{"compound": "Pd1 Pt1 Sn2", "space_group": "P21/m", "method": "r²SCAN", "reflectance (450 nm) [%]": 57, "reflectance (550 nm) [%]": 61, "reflectance (633 nm) [%]": 66, "reflectance (650 nm) [%]": 67}
{"compound": "La4 Sb5 Sr1", "space_group": "Immm", "method": "r2SCAN+rVV10", "reflectance (450 nm) [%]": 34, "reflectance (550 nm) [%]": 29, "reflectance (633 nm) [%]": 30, "reflectance (650 nm) [%]": 30}
{"compound": "Mg1 Ni1 Y1 Zn1", "space_group": "F-43m", "method": "r²SCAN", "reflectance (450 nm) [%]": 33, "reflectance (550 nm) [%]": 49, "reflectance (633 nm) [%]": 61, "reflectance (650 nm) [%]": 61}
{"compound": "Mn1 Pt5 Si1", "space_group": "P4/mmm", "method": "r²SCAN", "reflectance (450 nm) [%]": 59, "reflectance (550 nm) [%]": 59, "reflectance (633 nm) [%]": 60, "reflectance (650 nm) [%]": 59}
{"compound": "Ga2 Ti3 Zn1", "space_group": "P4/mmm", "method": "r²SCAN", "reflectance (450 nm) [%]": 49, "reflectance (550 nm) [%]": 48, "reflectance (633 nm) [%]": 49, "reflectance (650 nm) [%]": 49}
{"compound": "Cr1 Cu3 S4", "space_group": "P-43m", "method": "r²SCAN", "reflectance (450 nm) [%]": 36, "reflectance (550 nm) [%]": 32, "reflectance (633 nm) [%]": 28, "reflectance (650 nm) [%]": 28}
{"compound": "Sc4IrAl3", "space_group": "Pmmm", "method": "r²SCAN", "reflectance (450 nm) [%]": 54, "reflectance (550 nm) [%]": 56, "reflectance (633 nm) [%]": 56, "reflectance (650 nm) [%]": 56}
{"compound": "Ca1 Ge1 Pt1", "space_group": "P21/c", "method": "r²SCAN", "reflectance (450 nm) [%]": 47, "reflectance (550 nm) [%]": 49, "reflectance (633 nm) [%]": 53, "reflectance (650 nm) [%]": 54}
{"compound": "YCuBC", "space_group": "P4/nmm", "method": "r²SCAN", "reflectance (450 nm) [%]": 41, "reflectance (550 nm) [%]": 38, "reflectance (633 nm) [%]": 45, "reflectance (650 nm) [%]": 45}
{"compound": "Pd7 Sb3", "space_group": "C2/m", "method": "r²SCAN", "reflectance (450 nm) [%]": 47, "reflectance (550 nm) [%]": 52, "reflectance (633 nm) [%]": 56, "reflectance (650 nm) [%]": 57}
{"compound": "Nb1 V2 W1", "space_group": "Fm-3m", "method": "r²SCAN", "reflectance (450 nm) [%]": 56, "reflectance (550 nm) [%]": 57, "reflectance (633 nm) [%]": 55, "reflectance (650 nm) [%]": 54}
{"compound": "Sn2 V3 W3", "space_group": "R32", "method": "r²SCAN", "reflectance (450 nm) [%]": 58, "reflectance (550 nm) [%]": 58, "reflectance (633 nm) [%]": 61, "reflectance (650 nm) [%]": 61}
{"compound": "Ca1 Pd1 Si2", "space_group": "Cmcm", "method": "r²SCAN", "reflectance (450 nm) [%]": 35, "reflectance (550 nm) [%]": 38, "reflectance (633 nm) [%]": 44, "reflectance (650 nm) [%]": 46}
{"compound": "Fe1 Mn2 Pt1", "space_group": "I-4m2", "method": "r²SCAN", "reflectance (450 nm) [%]": 56, "reflectance (550 nm) [%]": 54, "reflectance (633 nm) [%]": 52, "reflectance (650 nm) [%]": 51}
{"compound": "Mo1 S2 Se2 Ta1", "space_group": "P-6m2", "method": "r2SCAN+rVV10", "reflectance (450 nm) [%]": 39, "reflectance (550 nm) [%]": 36, "reflectance (633 nm) [%]": 33, "reflectance (650 nm) [%]": 33}
{"compound": "Ba2SrPd4Sb3", "space_group": "P-4m2", "method": "r2SCAN+rVV10", "reflectance (450 nm) [%]": 38, "reflectance (550 nm) [%]": 37, "reflectance (633 nm) [%]": 44, "reflectance (650 nm) [%]": 45}